Simulation summary

[HSE06] O vacancy near the amorphous HfO₂/amorphous InGa₃Zn₂O₈ interface, 0.9 Å into the amorphous HfO2 from interface 2, at a site bonded to 2 Hf + 1 Zn, Fermi level at the VBM of amorphous InGa3Zn2O8, against O2 molecules (remark: one site in one model; not checked against measurements): formation energy (charge +1) = 1.75 eV
[r2SCAN] Al-terminated θ-CuAl2(110) with one adsorbed C atom per cell, cut with its top layer 1.35 Å above the next (Al) layer, termination variant 1, 163 Å² surface cell (remark: not checked against measurements): fraction of reflected electrons that keep their in-plane wavevector = 0.66, fraction of electrons reflected into another band = 0.32
[PBEsol on HSE06 geometries] zinc-blende GaAs, O-for-As substitution, charge 0, spin 1/2, about C3v symmetry, nucleus: As with 4 Ga at 2.45 to 2.48 Å, 8.33 Å from the atom with the most spin, mean of 6 alike (remark: this charge is never the stable one): quadrupole coupling eQVzz/h of ⁷⁵As = 12.3 MHz, net spin on the atom (in its Voronoi cell) = 0.004 electrons
[transition-state theory on ωB97M-V//r²SCAN+rVV10] amorphous SiO2 with 4.1 OH per nm², carrying the product of O-H* + MoOF4 → O-MoOF3* + HF, reaction MoOF3* + H2 → MoHF3(OH)*, 1.45 nm² cell, gas at 10 Pa (remark: not checked against measurements; one patch of a glass that a learned potential made; the product can fall back, so it assumes a further step that takes 1 s; the slab has a lower form; with estimated vibrations): log10 of the net rate per site in s⁻¹, ignoring competing reactions (150 °C) = -27.6, log10 of the net rate per site in s⁻¹, ignoring competing reactions (250 °C) = -23.9, log10 of the net rate per site in s⁻¹, ignoring competing reactions (350 °C) = -22.0, log10 of the net rate per site in s⁻¹, ignoring competing reactions (450 °C) = -20.6
[rev-vdW-DF2] HN(CH₃)₂ on Si/Ti-terminated Ti₅Si₃(0001) (remark: the program warned about an electronic state): shortest bond from adsorbate N to surface Ti = 2.27 Å, C-N bond length within the adsorbate = 1.48 Å
[HSE06 (partly with r²SCAN force constants) + T-matrix and Boltzmann transport] α-Al2O3 [R-3c], Fe on Al's site, neutral, 5 unpaired electrons, 1e20 defects/cm³ (remark: the same calculation in r2SCAN missed its lab check; leaves out scattering by the defect's spin or reorientation): lattice thermal conductivity at 300 K (perpendicular to c) = 32.9 W/(m K), lattice thermal conductivity at 300 K (along c) = 33.9 W/(m K)
[HSE06] m-ZrO₂, Zr vacancy defect, charge -3, spin 1/2, about C1 symmetry, nucleus: Zr with 7 O at 2.07 to 2.25 Å, 3.2 Å from the atom with the most spin (remark: this charge is never the stable one): quadrupole coupling eQVzz/h of ⁹¹Zr = -20.0 MHz, field-gradient asymmetry η = 0.29, net spin on the atom (in its Voronoi cell) = -0.003 electrons, net s spin on the atom (in its PAW sphere) = -0.001 electrons, net d spin on the atom (in its PAW sphere) = -0.002 electrons
[RPBE//rev-vdW-DF2] CHC(ads) → C2(ads) + H(ads) on TiSi(210) (Si termination, b < c < a setting) (remark: not checked against measurements): reaction energy (each species adsorbed separately) = 0.57 eV
[r²SCAN+rVV10] a-SiN:H with 20 at.% H (Si₄₄N₆₂H₂₆ model), reaction Si-N + H2 → Si-H + H-N of one molecule with one Si-N bond, at one 1.88 Å bond picked for a low transition state, with the attacked Si bonded to 4 N, and the leaving N to 3 Si at angles of 119° and 129° to the bond (remark: the glass is a bond-switching model; counted from a lower form of the glass): zero-point correction to the energy of the molecule beside the bond before it reacts (relative to the free gas and the empty glass) = 0.12 eV, zero-point correction to the transition-state energy (relative to the free gas and the empty glass) = 0.17 eV, zero-point correction to the reaction energy (from the free gas and the empty glass) = 0.31 eV
[HSE06] O interstitial in an electrode/dielectric/electrode stack of (010)-oriented monoclinic HfO₂ between Pt(111), 9.6 Å from the electrode's outer plane at interface 2, in the monoclinic HfO2, 9.4×10¹³ per cm² (remark: one site in one model; includes a false magnetism of the electrode): charge state at the electrode's Fermi level = -2 e, number of Bader electrons that the electrode gains from the defect = -0.82, length of the O atom's shortest bond, to Hf = 2.08 Å, Bader charge of the O atom = -1.34 e
[HSE06 ΔSCF on r²SCAN+rVV10 geometries] gaseous aluminium tribromide (AlBr3), Al atom (bonded to 3 Br), isolated molecule (remark: its lab check passed, but lacked some of these elements; its calibration, in a metal, may not carry over): core-level Al 2p3/2 binding energy (from the vacuum level, calibrated to one measured line) = 82.28 eV
[r²SCAN ΔSCF on r²SCAN+rVV10 geometries] uncovered (111) face of CoSi₂ with a terminal silicon–cobalt–silicon trilayer, F atom (bonded to Si; one of 2 alike) of intact adsorbed SiF2, coverage 0.91 per nm² (remark: not checked against measurements): core-level F 1s binding-energy shift (relative to F bonded to Si in gaseous SiF2, after adding the adsorbate-free surface's work function) = -2.28 eV, initial-state part of the F 1s shift (relative to F bonded to Si in gaseous SiF2, after adding the adsorbate-free surface's work function) = 0.27 eV, final-state (screening) part of the F 1s shift (relative to F bonded to Si in gaseous SiF2, after adding the adsorbate-free surface's work function) = -2.55 eV
[r²SCAN+rVV10] brookite TiO2 with 4 In for Ti and 2 O vacancies in 8 formula units, lowest arrangement found, stress-free, space group P1 (remark: not checked against measurements; the brookite cell is probably only metastable; the brookite cell is partly reconstructed; the brookite cell's phonons weren't tested): shortest lattice constant = 5.181 Å, middle lattice constant = 5.322 Å, longest lattice constant = 10.430 Å, volume per formula unit = 35.40 Å³, largest displacement from an ideal site = 1.35 Å
[r²SCAN+rVV10] bare Co(0001), N atom (in C6H15NSi; bonded to 2 C and Si) of reacted SiH3(NiPr2) (split into C6H15NSi (on Co) and 2 × H (on Co)), coverage 1.19 per nm² (remark: other products may be lower): bond length N-C = 1.48 Å, bond length N-Si = 1.69 Å, height above the adsorbate-free surface's top heavy atom = 3.4 Å
[r²SCAN+rVV10//rev-vdW-DF2] the reaction RhCl3* → RhCl2* + Cl* on Si-terminated MnP-type RhSi(011) (axes b < a < c) (remark: the same calculation in rev-vdW-DF2 missed its lab check; the barrier may be too low, as DFT didn't follow the whole path; it probably has a faster way to split): activation barrier from the adsorbed reactant = 0.46 eV, energy of the transition state relative to the gas-phase reactant = -4.51 eV
[r²SCAN with a full core hole] a-InGaZnO₄, O atom (neighbours Ga at 1.87 Å (which has 4 O), Zn at 1.92 Å (3 O), Zn at 2.08 Å (4 O), Zn at 2.19 Å (5 O)), defect-free, quenched sample 8, 1 eV broadening, energy scale calibrated to ZnO's measured peak (remark: such values missed their lab check; a learned potential made the glass): onset of the O K-edge absorption (where the cross-section reaches 0.25 Mb) = 532.17 eV, centroid of the O K-edge absorption (over 528 to 548 eV) = 538.68 eV, peak energy of the O K-edge absorption (1st of 2 peaks) = 534.3 eV, peak energy of the O K-edge absorption (2nd of 2 peaks) = 542.1 eV
[PBEsol] Ni on Al(110) in pseudomorphic registry (remark: the same calculation in r2SCAN+rVV10 missed its lab check on wetting; two layers have merged into one denser, buckled layer; a layer relaxed to another structure in this method; includes a change of the substrate itself; a form with a torn or sheared substrate is lower): energy to add 3 monolayers together from the unstrained bulk metal, per cell with one atom in each = -0.35 eV
[RPBE] Cu self-diffusion along the Σ13 (510)[001] symmetric tilt grain boundary in fcc Cu (remark: the same calculation in r2SCAN missed its lab check; may depend on the cell's width): migration barrier of the Cu self-interstitial (along [1-50]) = 1.46 eV
[r2SCAN] O-site N dopant in a-In₂O₃, at an O site originally bonded to In at 2.10 Å, In at 2.18 Å, In at 2.21 Å, In at 2.22 Å, Fermi level at the conduction band minimum, against ½N2 and ½O2 (remark: a learned potential made the glass; not checked against measurements, and a related check on crystals missed; one site in one model): formation energy (charge +1) = 4.46 eV, formation energy (charge -1) = 4.57 eV
[r²SCAN + Landauer transport] fcc Al(111) / ~10 Å melt-quenched TiN / fcc Al(111) junction, mean of 3 small samples, listed from the bottom up, close-packed rows parallel, the two leads aligned (remark: this method missed its lab check on sharp joins of pure metals; a learned potential made the glass; the film has reacted with the leads): specific resistance = 3.64 fΩ m²
[rev-vdW-DF2//r²SCAN+rVV10] unmodified (10-10) surface of B4-type (wurtzite) ZnO, etch step *OH + *OH → *O + H2O(g) (H2O forming from OH and a neighbouring OH; once the site has reacted with 2 HCl), 1.34 nm² cell (remark: not checked against measurements; a better way to the gas may need less; the initial surface may have a lower form): overall barrier (largest rise from any state to a later one, desorption included) = 2.14 eV
[scalar-relativistic PBE0] an isolated pair of neutral Li and Ir atoms, lowest electronic state found, relative to the separate atoms (remark: not checked against measurements): interaction energy (0.125 Å apart) = 9562.8 eV, interaction energy (0.15 Å apart) = 6795.4 eV, interaction energy (0.2 Å apart) = 3748.0 eV, interaction energy (0.25 Å apart) = 2282.4 eV, interaction energy (0.3 Å apart) = 1494.8 eV, interaction energy (0.35 Å apart) = 1022.1 eV
[LDA] Pca2₁ HfO₂ with 3.12% Ba on cation sites, compensated by vacancies on 1.56% of O sites, (001) film at +3% biaxial strain, one quasi-random Hf31BaO63 cell, lowest unconstrained path found for polarization reversal in 32 formula units (remark: not checked against measurements): switching barrier = 38.2 meV per formula unit
[HSE06] O vacancy near the amorphous Al₂O₃/amorphous InGaZn₄O₇ interface, 0.4 Å into the amorphous Al2O3 from interface 2, at a site bonded to 2 Al + 1 In, Fermi level at the VBM of amorphous InGaZn4O7, against O2 molecules (remark: one site in one model; not checked against measurements): formation energy (charge +1) = 3.01 eV, formation energy (charge 0) = 5.23 eV